Simulation summary

1. trigonal GaCuSe2 [P3m1], lattice parameters set to CuInSe2 values: DFT-LDA (remark: doubtful) Fermi-surface average of v_F 2.501 10⁵ m/s
2. tetragonal Rh2IrHf [P4/mmm]: GGA-PBEsol Fermi-surface average of v_F 4.532 10⁵ m/s, Voigt–Reuss–Hill shear modulus 145.5 GPa, Young's modulus (Voigt–Reuss–Hill average) 369.2 GPa, elastic constant C11 393.8 GPa, elastic constant C12 213.5 GPa, elastic constant C13 194.3 GPa
3. tetragonal BiGa2Sr [P4/mmm]: r2SCAN meta-GGA (remark: doubtful) Fermi-surface average of v_F 6.341 10⁵ m/s
4. gamma-CuTi-type AgTi: r2SCAN meta-GGA (remark: doubtful) Fermi-surface average of v_F 4.530 10⁵ m/s
5. L10 NiFe [P4/mmm], -1.5% uniaxial strain along [100]: DFT-LDA (remark: doubtful) Fermi-surface average of v_F 3.478 10⁵ m/s
6. orthorhombic Pd2Ta [Immm], ε_biax = +3.6% in the (001) plane, all other strains zero: r2SCAN meta-GGA Fermi-surface average of v_F 4.967 10⁵ m/s, E(ε) − E(0) 57.90 meV atom⁻¹, avg. in-plane stress (+ = tension) 15.14 GPa
7. orthorhombic CdZnPtRh [Pmmm]: MS0 (remark: doubtful) Fermi-surface average of v_F 6.798 10⁵ m/s
8. tetragonal CdAuNi2 [P4/mmm]: DFT-LDA Fermi-surface average of v_F 2.749 10⁵ m/s
9. CoTe2 [P-3m1]: GGA-PBEsol (remark: doubtful) Fermi-surface average of v_F 5.857 10⁵ m/s
10. SrMgCuGa [R3m]: GGA-PBEsol (remark: doubtful) Fermi-surface average of v_F 4.936 10⁵ m/s
11. Zn2Ga [P-3m1]: GGA-PBEsol Fermi-surface average of v_F 12.39 10⁵ m/s, unscreened plasma energy averaged over polarisation directions 10.38 eV, ω_p (basal plane) 11.09 eV, Drude plasma energy ħω_p along the c axis 8.817 eV, orientation-averaged ρλ product 7.027 10⁻¹⁶ Ω m², basal-plane ρλ 6.402 10⁻¹⁶ Ω m²
12. rhombohedral GaNi2La [R-3m], lattice parameters set to LaNi2Si values: rSCAN Fermi-surface average of v_F 4.334 10⁵ m/s
13. SrPdCu2 [R-3m], on the lattice of SrAgCu2: LDA+SOC Fermi-surface average of v_F 6.483 10⁵ m/s
14. Ag2InGa [P4/mmm]: DFT-LDA (remark: doubtful) Fermi-surface average of v_F 11.01 10⁵ m/s
15. AuB [P4/nmm], on the lattice of IrB: rSCAN (remark: doubtful) Fermi-surface average of v_F 6.502 10⁵ m/s
16. L10 CuAu [P4/mmm], -0.8% strain applied along the [001] axis: revTPSS (remark: doubtful) Fermi-surface average of v_F 9.562 10⁵ m/s
17. RuIr3 [Pmmm]: HSE06 hybrid DFT (remark: doubtful) Fermi-surface average of v_F 7.710 10⁵ m/s
18. cubic SnTi3 [Pm-3m], -0.5% strain applied along the [111] axis: rSCAN (remark: doubtful) Fermi-surface average of v_F 1.896 10⁵ m/s
19. hexagonal PtCaAs [P-6m2]: r2SCAN meta-GGA (remark: doubtful) Fermi-surface average of v_F 6.428 10⁵ m/s
20. tetragonal SnAuMg2 [P4/mmm]: DFT-LDA Fermi-surface average of v_F 10.87 10⁵ m/s
21. tetragonal Zr2Ta [I4/mmm]: r2SCAN meta-GGA (remark: doubtful) Fermi-surface average of v_F 2.717 10⁵ m/s
22. cubic Ag3Cu [Pm-3m], lattice parameters set to PdAg3 values: rMS-RPBEl (remark: doubtful) Fermi-surface average of v_F 9.827 10⁵ m/s
23. ZrHfMo [P3m1]: GGA-PBEsol (remark: doubtful) Fermi-surface average of v_F 3.338 10⁵ m/s
24. tetragonal GaCa2Sr [P4/mmm]: HSE12s (remark: doubtful) Fermi-surface average of v_F 4.525 10⁵ m/s